First-principles data

zincblende gallium antimonide [F-43m, #216], As(Ga) defect by DD-RSH-CAM => shortest As–Sb bond length, q = +2 2.69 angstrom, magnitude of the As displacement from its lattice site for defect charge +2 0.04 angstrom, shortest As–Sb bond length, q = +1 2.70 angstrom, magnitude of the As displacement from its lattice site for defect charge +1 0.04 angstrom